Simulation summary

Calculations on orthorhombic Lu3ScTe3O4 [Amm2] with SevenNet-l3i5 (machine-learned potential) yield a formation energy of -2.55 eV per atom.

Calculations on YScCu6 [P4/mmm] with DFT-r2SCAN yield a density of 7.150 g/cm³, a mean distance to the nearest neighbour of 2.650 Å and a mean distance from the Cu site to its first shell of neighbours of 2.852 Å.

Calculations on monoclinic ordered K0.25Na0.25Li0.5BeSb0.25P0.75 [Cm] with PET-OMAD-S (machine-learned potential) yield a volume of 17.4 Å³ per atom.

Calculations on CsAuO [Cmcm] with DFT-PBEsol yield an electron effective mass of 1.05 electron masses.

Calculations on trigonal thallium copper sulfide (TlCu3S2) [P-3m1] with DFT-r2SCAN (remark: doubtful: two programs disagree under PBEsol) yield a lowest optical phonon at the zone centre (negative if imaginary) of 42.79 cm⁻¹.

With DFT-PBEsol, we obtain for tetragonal Ni-Al compound Ni7Al [I4/mmm] a lowest optical phonon at the zone centre (negative if imaginary) of 156.4 cm⁻¹.

With DFT-HSE06, we obtain for tetragonal V-Ti-W compound VTi2W3 [P4/mmm] a lowest optical phonon at the zone centre (negative if imaginary) of -37.76 cm⁻¹.

With DFT-r2SCAN, we obtain for Ni2GaAl [Fm-3m] a density of 7.531 g/cm³, a mean distance to the nearest neighbour of 2.484 Å, a lattice constant a of 5.737 Å and a mean distance from the Ni site to its 8 nearest neighbours of 2.484 Å.